Simulation summary

Task: estimate the r2SCAN meta-GGA result for the (100) surface of Nb9O21(PO4) (I-4) (ending in half a plane of O over NbO2).
Answer: displacement of surface oxygen atoms away from the middle of the slab 0.06 Å

Q: What does r2SCAN+U give for the (010) facet of Co<sub>2</sub>TeO<sub>3</sub>F<sub>2</sub> (Pnma, No. 62) (terminated by F over Co)?
A: The displacement of surface fluorine atoms away from the middle of the slab is 0.00 Å.

Task: estimate the r2SCAN meta-GGA result for the (001) facet of RhMg<sub>3</sub>La (P2<sub>1</sub>/m, No. 11) (terminated by Mg over 2 Mg).
Answer: displacement of surface magnesium atoms away from the middle of the slab -0.17 Å

Task: estimate the r2SCAN meta-GGA result for the (01-12) surface of Mo6SbS8 (R-3) (ending in S over half a plane of S and Mo).
Answer: displacement of surface sulfur atoms away from the middle of the slab 0.11 Å

Task: estimate the r2SCAN meta-GGA result for the (100) facet of RbVO<sub>2</sub>(SeO<sub>4</sub>)·3H<sub>2</sub>O (P2<sub>1</sub>, No. 4) (terminated by O (out of OSe) over H (out of OH), O (out of OH), O, Se (out of OSe) and H).
Answer: displacement of surface oxygen atoms away from the middle of the slab 0.07 Å

Q: What does r2SCAN meta-GGA give for the (100) surface of IrAs3 (Im-3) (ending in half a plane of As over As and Ir)?
A: The displacement of surface arsenic atoms away from the middle of the slab is -0.60 Å.

Task: estimate the r2SCAN meta-GGA result for the (111) facet of L21 GaMnRu<sub>2</sub> (terminated by a half-occupied layer of Ga over Ru).
Answer: displacement of surface gallium atoms away from the middle of the slab -0.09 Å

Task: estimate the r2SCAN meta-GGA result for the (100) facet of Heusler AlMnAu<sub>2</sub> (terminated by a half-occupied layer of MnAl over 2 Au).
Answer: displacement of surface manganese atoms away from the middle of the slab -0.42 Å and displacement of surface aluminum atoms away from the middle of the slab -0.28 Å

Task: estimate the r2SCAN meta-GGA result for the (10-10) facet of WAl<sub>2</sub>O<sub>6</sub> (P-31m, No. 162) (terminated by AlO<sub>2</sub> over WO<sub>2</sub>).
Answer: displacement of surface oxygen atoms away from the middle of the slab 0.04 Å and displacement of surface aluminum atoms away from the middle of the slab -0.23 Å

Q: What does r2SCAN meta-GGA give for the (10-10) facet of Zn<sub>6</sub>Sm<sub>2</sub>Ge<sub>3</sub> (P-62m, No. 189) (terminated by a half-occupied layer of Zn<sub>2</sub>Ge over Zn)?
A: The displacement of surface germanium atoms away from the middle of the slab is 0.32 Å.

Q: What does r2SCAN+rVV10 give for the (0001) facet of CdNa<sub>4</sub>P<sub>2</sub> (R-3m, No. 166) (terminated by Na over P)?
A: The displacement of surface sodium atoms away from the middle of the slab is -0.14 Å.

Q: What does r2SCAN meta-GGA give for the (10-1) facet of V<sub>4</sub>Mg<sub>2</sub>O<sub>9</sub> (C2/c, No. 15) (terminated by 2 O over O)?
A: The displacement of surface oxygen atoms away from the middle of the slab is -0.03 Å.

Q: What does r2SCAN+rVV10 give for the (100) surface of Ba2ZnS3 (Pnma) (ending in half a plane of Ba over S)?
A: The displacement of surface barium atoms away from the middle of the slab is -0.45 Å.

Task: estimate the r2SCAN meta-GGA result for the (110) facet of cubic Laves phase Cu<sub>2</sub>Mg (terminated by a half-occupied layer of Cu over MgCu).
Answer: displacement of surface copper atoms away from the middle of the slab -0.19 Å

Task: estimate the r2SCAN meta-GGA result for the (100) surface of ZnB4O7 (Cmcm) (ending in O over B).
Answer: displacement of surface oxygen atoms away from the middle of the slab 0.07 Å

Q: What does r2SCAN meta-GGA give for the (10-11) surface of ZrTiN2 (R-3m) (ending in half a plane of Ti over N)?
A: The displacement of surface titanium atoms away from the middle of the slab is -0.34 Å.

Q: What does r2SCAN meta-GGA give for the (10-10) surface of ε-Fe2N (P-31m) (ending in half a plane of Fe2N over Fe2N and Fe2N)?
A: The displacement of surface iron atoms away from the middle of the slab is -0.23 Å and the displacement of surface nitrogen atoms away from the middle of the slab is -0.04 Å.

Q: What does r2SCAN meta-GGA give for the (111) surface of Pt2RhSb (P4/mmm) (ending in Pt2RhSb over Pt2RhSb)?
A: The displacement of surface platinum atoms away from the middle of the slab is -0.01 Å, the displacement of surface rhodium atoms away from the middle of the slab is -0.07 Å and the displacement of surface antimony atoms away from the middle of the slab is 0.10 Å.

Q: What does r2SCAN meta-GGA give for the (110) facet of Zn<sub>3</sub>AuLa (Cmcm, No. 63) (terminated by Au over La)?
A: The displacement of surface gold atoms away from the middle of the slab is -0.55 Å.

Q: What does r2SCAN meta-GGA give for the (10-10) facet of PtMgLa (P-62m, No. 189) (terminated by La over Pt)?
A: The displacement of surface lanthanum atoms away from the middle of the slab is -0.13 Å.

Task: estimate the r2SCAN meta-GGA result for the (111) facet of Heusler AlHfNi<sub>2</sub> (terminated by a half-occupied layer of Al over Ni).
Answer: displacement of surface aluminum atoms away from the middle of the slab -0.20 Å

Task: estimate the r2SCAN meta-GGA result for the (130) facet of Ti<sub>3</sub>SiC (Cmcm, No. 63) (terminated by Si over Ti).
Answer: displacement of surface silicon atoms away from the middle of the slab 0.07 Å

Task: estimate the r2SCAN meta-GGA result for the (01-12) facet of LaLi<sub>3</sub>As<sub>2</sub> (P-3m1, No. 164) (terminated by As over Li).
Answer: displacement of surface arsenic atoms away from the middle of the slab -0.15 Å

Task: estimate the r2SCAN meta-GGA result for the (100) facet of RhZrGe (Pnma, No. 62) (terminated by Zr over Rh).
Answer: displacement of surface zirconium atoms away from the middle of the slab -0.27 Å

Q: What does r2SCAN meta-GGA give for the (100) facet of Ba<sub>2</sub>GdB<sub>2</sub>O<sub>6</sub>Cl (P2<sub>1</sub>/m, No. 11) (terminated by O over Ba)?
A: The displacement of surface oxygen atoms away from the middle of the slab is -0.13 Å.

Task: estimate the r2SCAN+rVV10 result for the (210) facet of luzonite-type In<sub>0.75</sub>Ga<sub>0.25</sub>As (P-43m, No. 215) (terminated by a half-occupied layer of InGa over As).
Answer: displacement of surface indium atoms away from the middle of the slab -0.71 Å and displacement of surface gallium atoms away from the middle of the slab -1.17 Å

Task: estimate the r2SCAN meta-GGA result for the (101) facet of CdCu<sub>2</sub>SiSe<sub>2</sub>S<sub>2</sub> (C2, No. 5) (terminated by CdCu2SiSe2S2 over CdCu2SiSe2S2).
Answer: displacement of surface copper atoms away from the middle of the slab -0.56 Å, displacement of surface cadmium atoms away from the middle of the slab -0.49 Å and displacement of surface silicon atoms away from the middle of the slab -0.65 Å

Task: estimate the r2SCAN meta-GGA result for the (011) facet of VBiCaO<sub>5</sub> (Pbca, No. 61) (terminated by O over O, CaV, O, O and BiO<sub>2</sub>).
Answer: displacement of surface oxygen atoms away from the middle of the slab -0.76 Å

Task: estimate the r2SCAN meta-GGA result for the (100) facet of CaFe2O4-type strontium yttrate (terminated by a half-occupied layer of Sr over O, O, Y<sub>2</sub>O, O, O, Y<sub>2</sub>O, O, O, 2 Sr and O).
Answer: displacement of surface strontium atoms away from the middle of the slab -0.24 Å

Q: What does r2SCAN meta-GGA give for the (001) facet of niobium diantimonide (NbSb<sub>2</sub>) (C2/m, No. 12) (terminated by Sb over Nb)?
A: The displacement of surface antimony atoms away from the middle of the slab is -0.37 Å.

Q: What does r2SCAN meta-GGA give for the (010) facet of LaSi<sub>3</sub>N<sub>5</sub> (P2<sub>1</sub>2<sub>1</sub>2<sub>1</sub>, No. 19) (terminated by La over N, Si and N)?
A: The displacement of surface lanthanum atoms away from the middle of the slab is -0.37 Å.

Task: estimate the r2SCAN meta-GGA result for the (001) surface of ZrTi2N4 (Cmcm) (ending in half a plane of ZrN over N).
Answer: displacement of surface nitrogen atoms away from the middle of the slab 0.04 Å and displacement of surface zirconium atoms away from the middle of the slab -0.41 Å